{"compound": "the Σ31 (651)[-111] symmetric tilt grain boundary in fcc Al", "method": "RPBE", "remark": "the same calculation in r2SCAN missed its lab check", "grain boundary energy [J/m²]": 0.398}
{"compound": "asymmetric Σ9[1-10](111)/(-1-15) tilt GB of an fcc Ir bicrystal", "method": "PBEsol", "remark": "the same calculation in r2SCAN missed its lab check", "grain boundary energy [J/m²]": 1.618}
{"compound": "Σ11 (554)/(-1-18)[1-10] asymmetric tilt grain boundary in bcc W", "method": "PBEsol", "remark": "the same calculation in r2SCAN missed its lab check", "grain boundary energy [J/m²]": 2.721}
{"compound": "the Σ37 (743)[-111] symmetric tilt grain boundary in fcc Rh", "method": "r²SCAN", "remark": "this method missed its lab check", "grain boundary energy [J/m²]": 1.375, "excess volume per area [Å]": 0.26}